ZrVSe4 (010) surface [Pc], film thickness 6.3 Å by DFT-r2SCAN → electron affinity (EA) 5.5 eV
platinum diselenide, 2D form by DFT-r2SCAN → electron affinity (EA) 4.4 eV
barium telluride, slab model of the (110) surface, ≈10 Å thick, Ba → Sr substitution at the outermost Ba sites by WC → electron affinity (EA) 2.0 eV
GeSi3 [P3m1], (11-20) surface, 5.8 Å film, hydrogen-capped by DFT (LDA) → electron affinity (EA) 3.1 eV
GaAl2As3, slab model of the (100) surface, roughly 10 Å in thickness, corresponding to a {110} face of the cubic parent by HSE06@PBE → electron affinity (EA) 4.1 eV
HAlSO, 2D form by PBE+D4 → electron affinity (EA) 1.4 eV
In2AlAs3 [I-4m2], (100) surface, 4.3 Å film by PBE0@PBE → electron affinity (EA) 3.0 eV
rocksalt lead telluride (001) surface [Fm-3m], film thickness 19.3 Å by DFT-PBEsol → electron affinity (EA) 3.7 eV; vs experimental value: PbTe (Fm-3m): electron affinity = 4.7 eV
PbFCl-type calcium hydride bromide, 2D form, layer count 1 by PBEsol+D3(BJ) → electron affinity (EA) 2.9 eV
Al4Te2SeS, sheet by DFT (LDA) → electron affinity (EA) 4.0 eV
ordered Si0.5Ge0.5 (11-20) surface [P3m1], 6.0-Å-thick slab passivated with hydrogen by RPBE → electron affinity (EA) 3.0 eV
AlGaP2 [P3m1], (11-20) surface, 3.9 Å film by DFT-PBE → electron affinity (EA) 3.8 eV
SrCaTi2O6 (100) surface [I-42m], film thickness 5.4 Å by DFT-PBEsol → electron affinity (EA) 2.4 eV
Sb2Se2Te [R3m], sheet, 2 layers by r2SCAN+rVV10 (remark: doubtful) → electron affinity (EA) 5.1 eV
gallium arsenide, slab model of the (10-10) surface, ≈10 Å thick, As → N substitution at the outermost As sites by HSE06@PBE → electron affinity (EA) 4.7 eV
Mg2SnS3 (10-10) surface [P-3m1], film thickness 9.8 Å by HSE06@PBE → electron affinity (EA) 3.0 eV
NaCl-type barium selenide (110) surface, film thickness 11.6 Å by DFT-PBEsol → electron affinity (EA) 2.4 eV; vs experimental value: BaSe (cubic, Fm-3m): electron affinity = 0.95 eV (298 K)
PbSnSSe [R3m], (11-20) surface, 4.2 Å film by DFT-PBE → electron affinity (EA) 3.3 eV
silicon disulfide [P4_2/nmc], 2D form, layer count 1 by RPBE+D3 → electron affinity (EA) 3.8 eV
SiC [C2/m], (100) surface, 19.9 Å film by DFT (LDA) → electron affinity (EA) 3.8 eV; vs experimental value: SiC (4H, P63mc): electron affinity = 3.7 eV
CdZn2S2Se [Imm2], (100) surface, 8.0 Å film by DFT-PBE → electron affinity (EA) 4.0 eV
wurtzite copper(I) chloride (11-20) surface [P6_3mc], film thickness 7.4 Å by DFT-PBE → electron affinity (EA) 3.9 eV
ordered Bi2S1.5Te1.5 [Cm], 2D form, layer count 1 by HSEsol (remark: doubtful) → electron affinity (EA) 4.3 eV
BiSbSeTe2 [R3m], 2D form, 2-layer by PBE+D3(BJ) (remark: doubtful) → electron affinity (EA) 5.0 eV